rev-vdW-DF2//r2SCAN+rVV10 gives an inhibitor layer of butylsilane (bound by SiH3(nBu) → SiC4H11* + ½ H2) on bare Cu(111) (1.48 nm² cell) (remark: r2SCAN+rVV10 missed its lab check on layers' densities and losses) a coverage-dependent reaction energy per added molecule (4 to 4.7 molecules per nm²) of -0.54 eV and a coverage-dependent reaction energy per added molecule (4.7 to 5.4 molecules per nm²) of -0.65 eV.